1. amorphous In-Ga-O with In:Ga = 1:2, Ga atom (neighbours O at 1.86, 1.88 and 1.94 Å; H at 1.54 Å; nearest metal Ga at 3.12 Å; 1.54 Å from the defect) at interstitial H (charge -1; as H on metal; nearest metals Ga at 1.5 Å, Ga at 2.5 Å, Ga at 3.0 Å, Ga at 3.1 Å and Ga at 3.3 Å): HSE06 ΔSCF on r2SCAN geometries (remark: not checked against measurements; a learned potential made the glass; usually not the lowest form at this charge; without the cell's charged background, about 0.2 eV higher per unit of positive charge) ΔE_B(Ga 2p) with respect to the pristine-film Ga average -0.35 eV
2. near-interface N–H complex (N on the Si site) in Si3N4/Si(001), 2.1 angstroms inside the silicon from interface 1: HSE06 (remark: one site in one model; this method missed its lab check) isotropic part of the 29Si hyperfine tensor at the atom with the largest spin, charge state +1 -325.3 MHz
3. polar orthorhombic HfO2 (#29), Y_Hf–H_i pair, most stable configuration of each charge state: HSE06 (remark: not checked against measurements) (1+/0) level relative to the valence band maximum 0.46 eV, ∂(ε(+1/0) − E_VBM)/∂P -6 meV/GPa, pressure coefficient of the energy separation from the (+1/0) level up to the CBM 15 meV/GPa
4. Ni(CH2CHCH2)2* → Ni(CH2CHCH2)* + CH2CHCH2* on NiSi2(111) with Si termination and a CH3 precoverage of 5.2 per nm², 1.15 nm² surface supercell: optB88-vdW//rev-vdW-DF2 (remark: the same calculation in rev-vdW-DF2 missed its lab check on clean surfaces' barriers; the barrier may be too high, as the path starts above the reactants' lowest state; the saddle has no imaginary mode on a rigid slab) E_a from the adsorbed reactant 0.39 eV, energy of the activated complex relative to the reactant in the gas phase -1.34 eV, transition-state destabilization relative to the clean surface, both energies referenced to the gas (positive = less stable) 1.49 eV
5. corundum (Al2O3), Y_Al–Zn_Al pair, charge +1, spin 1, about C1 symmetry, nucleus: O with 3 Al at 1.89 to 1.96 Å, 2.79 Å from the atom with the most spin: HSE06 N_p↑ − N_p↓ in the atom's PAW sphere 0.571 electrons
6. reaction Sc(Me-amd)Cp2* → Sc(Me-amd)(Cp)* + (Cp)* on Al/Sc-terminated Al3Sc(111) precovered with 2.5 CH3CH(CH2)CH3 per nm², 2.03 nm² cell, Me-amd: N,N'-dimethylacetamidinate: r2SCAN+rVV10//rev-vdW-DF2 (remark: the same calculation in rev-vdW-DF2 missed its lab check on clean surfaces' barriers; the barrier may be far too high, as the path may not begin at the reactant's lowest pose; the barrier may be far too high, as the top wasn't joined to the reactant; no saddle, as the path falls straight to the products) peak energy of the proposed reaction pathway with respect to the adsorbed reactant 1.41 eV
7. Ru(0001) surface with a monolayer of hydrogen adsorbed at fcc hollow sites, F atom (bonded to Ru of the surface; F-surface Ru 2.01 Å) of reacted ClF3 (split into ClF2 (on Ru) and F (on Ru)), adsorbed at an areal density of 0.99/nm²: PBEsol ΔSCF on r2SCAN+rVV10 geometries (remark: not checked against measurements; other products may be lower) ΔE_B(F 1s) + Φ(adsorbate-free surface), relative to the average over 3 F bonded to Cl in gaseous ClF3 -6.00 eV
8. low-cristobalite SiO2(101) with surface fluorine at an areal density of 4.9 nm⁻², C atom (bonded to 3 H and C; one of 2 alike) of intact adsorbed AlMe2(OiPr), adsorbed at an areal density of 0.61/nm²: HSE06 ΔSCF on r2SCAN+rVV10 geometries (remark: not checked against measurements) C 1s ΔBE relative to C bound to 3 H and C in gas-phase DMAI 0.90 eV
9. Mo(110), with half a layer of O in threefold hollows (2×1), surface O atom (bonded to 3 Mo, and to Hf of the adsorbate; 0.3 Å above the adsorbate-free surface's top heavy atom) beside reacted Hf(MeCp)2Me(OMe) (split into C13H17HfO (on Mo and O) and CH3 (on Mo)), coverage 0.55 per nm²: RPBE ΔSCF on r2SCAN+rVV10 geometries (remark: its lab check passed, but had no case like this; other products may be lower) O 1s binding energy (referenced to the Fermi level, calibrated to one measured line) 530.80 eV
10. amorphous indium gallium zinc oxide with an atomic ratio of In:Ga:Zn = 10:1:1, O atom (neighbours In at 2.11 Å (which has 5 O), In at 2.20 Å (5 O), In at 2.21 Å (5 O), In at 2.30 Å (4 O); 2.7 Å from the defect) at an O vacancy (charge 0; the missing O was bonded to 4 In; nearest metals In at 1.5 Å, In at 1.9 Å, In at 2.4 Å, In at 2.6 Å and In at 3.7 Å): r2SCAN with a full core hole (remark: such values missed their lab check; a learned potential made the glass; includes a lasting rearrangement of the glass) O K-edge absorption onset shift relative to the same atom without the defect -0.34 eV, O K-edge absorption centroid shift relative to the same atom without the defect -0.14 eV
11. clean Co(0001) surface, C atom (bonded to 3 H and C; 2.7 Å above the adsorbate-free surface's top heavy atom) of intact adsorbed AlEt3, adsorbed at an areal density of 1.19/nm²: RPBE ΔSCF on r2SCAN+rVV10 geometries (remark: not checked against measurements; partly dissociated, with a bond stretched by over 18%; at best metastable, as a reacted form is lower) core-level C 1s binding-energy shift (relative to C bonded to 3 H and C in gaseous AlEt3, after adding the adsorbate-free surface's work function) -1.17 eV
12. amorphous In-Ga-O with In:Ga = 1:1, In atom (bonded to 5 O; 3.96 Å from the defect) at an O vacancy (charge 0; the missing O was bonded to 3 Ga; nearest metals Ga at 1.5 Å, Ga at 1.6 Å, Ga at 2.4 Å, In at 3.4 Å and Ga at 3.4 Å): LAK on r2SCAN geometries (remark: such values missed their lab check, which had only other elements; a learned potential made the glass; the sign means little, as η is near 1) nuclear quadrupole interaction constant C_Q(¹¹⁵In) 190 MHz
13. clean InP(111)A-2×2, reaction H2O(g) → OH* + H* (dissociative adsorption; OH goes to the In atom and H to the P atom) at two bonded surface atoms (bare In and bare P), 1.80 nm² cell: transition-state theory on RPBE//r2SCAN+rVV10 (remark: r2SCAN+rVV10 missed its lab check on barriers) log10 r (r in s⁻¹ per free site), from the gas phase at 1 Torr and 400 °C -3.7, log10 r (r in s⁻¹ per free site), from the gas phase at 1 Torr and 550 °C -2.5, log10 r (r in s⁻¹ per free site), from the gas phase at 1 Torr and 700 °C -1.6
14. Te-substituted GaP (F-43m, 3.12% Te occupancy on the P site, 7.7×10²⁰ cm⁻³), periodic dopants in charge state q = 0, undoped lattice parameters from r2SCAN: r2SCAN (remark: not checked against measurements) SOC-induced change in E_F − E_CBM (undoped host, rigid-band approximation, same electron concentration) 0.000 eV
15. zinc-blende ZnTe, Sn_Zn, net spin moment: 0 μB for charge +2, 1 μB for charge +1: HSE06 (remark: such energies were too low in their lab check) E_em for electron capture at q = +2 (vertical, if radiative) 1.17 eV, Franck-Condon photoionization energy for electron release from charge +1 1.83 eV, vertical emission energy for radiative capture of a hole by the defect in charge state +1 0.42 eV, vertical photoionization energy for hole emission from charge state +2 1.07 eV
16. diffusion of the Ta vacancy along the Σ7 (21-30) twin boundary in WC-type TaN: RPBE (remark: not checked against measurements) point-defect segregation energy from bulk TaN (negative if exothermic) 0.04 eV
17. Zn diffusion along the coincidence interface of Cu(111) with N-terminated TiN(111), matched at 4:3 surface cells, rotated by 30°, TiN strained by -2.4% and -2.4%: r2SCAN (remark: this method missed its lab check; an idealized interface) Q along [-101] (formation + migration) 0.71 eV, Q along [1-21] (formation + migration) 0.71 eV, minimum activation energy over directions, referenced to bulk diffusion -1.19 eV, activation energy in the easiest direction minus the bulk value, plus the segregation energy -1.19 eV
18. ordered Hf0.5Zr0.5O2 (#7), Sb_Hf, polar orthorhombic phase, Hf and Zr in alternate (001) planes, charge 0, spin 1/2, about C1 symmetry, nucleus: Hf with 7 O at 2.06 to 2.26 Å, 3.69 Å from the atom with the most spin: HSE06 (remark: this charge is never the stable one; the isotropic part lacks core polarization) isotropic component of the ¹⁷⁷Hf hyperfine tensor 4.23 MHz, dipolar ¹⁷⁷Hf hyperfine coupling constant T (A∥ = a_iso + 2T) 0.64 MHz
19. otherwise H-covered Si(001)-2×1, band of the symmetric B-H stretch of BH2 bonded to two Si (one mode per cell) at the reacting site after the step B2H6(g) → BH3* + BH3(g) (at the two atoms of one dimer (bare Si and bare Si)), 2.4 nm² cell: r2SCAN+rVV10 (remark: not checked against measurements; the product may have lower forms) IR intensity per cell with the field normal to the surface 22 km/mol
20. amorphous indium gallium zinc oxide with an atomic ratio of In:Ga:Zn = 1:2:1, O atom (bonded to 1 Ga and 2 Zn; 3.39 Å from the defect) at an O vacancy (charge +2; the missing O was bonded to 1 In and 2 Ga; nearest metals Ga at 2.0 Å, In at 2.4 Å, Ga at 3.0 Å, Ga at 3.1 Å and Ga at 3.2 Å): LAK on r2SCAN geometries (remark: such values missed their lab check; a learned potential made the glass; the sign means little, as η is near 1) ¹⁷O quadrupole coupling C_Q (eQV_zz/h) -4.61 MHz
21. interfacial diffusion of Si at the Mo(110)/TiN(111) coincidence interface with Ti-terminated TiN, surface cell ratio 14:13, misorientation 0.8°, ε1 = 0.2% and ε2 = -2.7% in TiN: RPBE (remark: the same calculation in r2SCAN missed its lab check; an idealized interface) Q along [-111] (formation + migration) 3.58 eV, Q along [1-12] (formation + migration) 3.58 eV
22. pristine (110) face of NiAl, ordered monolayer of the phosphonic acid C11H25O3P (R-PO(OH)2 → RPO3H* + ½ H2, R = undecyl): BEEF-vdW on rev-vdW-DF2 geometries (remark: this kind of calculation missed its lab check) optimal packing density in terms of energy per molecule, comparing 3.46 and 4.33 4.33 molecules/nm²
23. La on Ti's site in a stack of amorphous HfO2 between TiN(001) electrodes, 0.7 Å from the electrode's outer plane at interface 1, at a site bonded to 5 N + 1 O, 8.6×10¹³ per cm²: LAK (remark: one site in one model; only its sign was checked against measurements) electron injection barrier shift (positive = EWF increase) -0.08 eV
24. 2H-WSe2, O_Se–H_i pair, 2H polytype, at the measured lattice, charge 0, C3v symmetry, local vibrational mode: the 2nd highest of 4, a bend or wag of H across its bond to O, 2-fold degenerate: HSE06 harmonic vibrational frequency (72-site supercell, single k-point) 784 cm^-1
25. reaction Rh(cod)(Cp)* → Rh(cod)* + (Cp)* on Rh(111) precovered with 7.6 O per nm², 1.57 nm² cell, cod: 1,5-cyclooctadiene: harmonic transition-state theory on optB88-vdW//rev-vdW-DF2 (remark: the same calculation in rev-vdW-DF2 missed its lab check on clean surfaces' barriers; the layer rearranges into a higher form than its reference, and a lower one may exist; the layer has a lower arrangement that the search missed; the search may have missed a lower arrangement of the layer; the path may rise further; only an estimate, as no saddle converged; may be too fast, as any rise to the separated fragments isn't counted) base-10 logarithm of the forward reaction rate constant in s⁻¹ at 200 °C 4.2, base-10 logarithm of the forward reaction rate constant in s⁻¹ at 300 °C 5.8, base-10 logarithm of the forward reaction rate constant in s⁻¹ at 400 °C 6.9
26. amorphous Ga-Zn oxide (Ga:Zn = 5:1), O atom (bonded to 2 Ga and 1 Zn; 3.13 Å from the defect) at an O vacancy holding two H (charge +2; as one H on metal and a hydroxyl; the missing O was bonded to 3 Ga; nearest metals Ga at 1.6 Å, Ga at 2.6 Å, Ga at 3.0 Å, Ga at 3.3 Å and Ga at 3.3 Å): r2SCAN (remark: such values missed their lab check; a learned potential made the glass) ¹⁷O quadrupole coupling C_Q (eQV_zz/h) 4.65 MHz, quadrupole asymmetry parameter η 0.36
27. HCl-dosed-and-adsorbed Ge(100)(2×1)-H (one H atop each dimer atom, 2.3 HCl taken up per nm²), surface unit cell of 1.28 nm²: r2SCAN+rVV10 (remark: a rebuilt layer, which a real surface needn't reach) mean Bader charge of lifted surface Ge bonded to 1 H from the added atoms, before modification 0.31 e, ⟨q_Bader⟩ after modification, lifted surface Ge bonded to 1 added H 0.67 e, initial (pre-modification) average length of the surviving Ge–Ge back bonds of a lifted surface Ge that gains 1 H from the added atoms 2.495 Å, average length of the intact Ge–Ge back bonds after surface modification, for a lifted surface Ge bonded to 1 added H 2.418 Å
28. O vacancy near the interface of HfO2/SiO2 on Si(110), Si-coordinated site (CN = 2) in a-SiO2, d = 1.2 Å from interface 1, upper Si(110) face in contact with SiO2: TASK (remark: one site in one model; one charge is only metastable; a charge may be bound only by the small cell; the same calculation in HSE06 missed its lab check) -1/-2 CTL with respect to the VBM of Si 1.74 eV
29. rutile (TiO2), Mn_Ti, charge 0, spin 3/2, about D2h symmetry, nucleus: Ti with 6 O at 1.93 to 1.99 Å, 2.93 Å from the atom with the most spin, mean of 2 alike: r2SCAN on HSE06 geometries Voronoi spin population of the atom 0.006 electrons
30. wurtzite GaN (#186), Ru_Ga, charge 0, spin 1/2, about Cs symmetry, nucleus: Ru with 4 N at 2.00 to 2.04 Å, part of the defect and with the most spin: r2SCAN on HSE06 geometries (remark: not checked against measurements) ¹⁰¹Ru NQCC (eQV_zz/h) -159 MHz
31. VN (#187), Sn diffusing by the vacancy mechanism, V-site substitutional–vacancy pair, vacancy also on the V site: optB86b-vdW on r2SCAN geometries (remark: not checked against measurements; a structure wasn't relaxed in its final electronic state) impurity–vacancy binding energy (positive if attractive) 0.66 eV
32. unsupported 6-cation-layer (100) slab cleaved from ferroelectric o-Hf0.5Zr0.5O2 (Pca21), spontaneous polarization along c, alternate-plane Hf/Zr ordering, 1×2 surface cell, unterminated, 2 Nd_Hf and 1 V_O in a 51 Å² cell, dopants in the central cation layers: r2SCAN+rVV10 (remark: not checked against measurements; the doped film is only metastable; its sign can depend on which middle layer the dopants took) Δ(ΔE_vac) on doping (higher minus lower vacuum-level face of the undoped film) -0.53 eV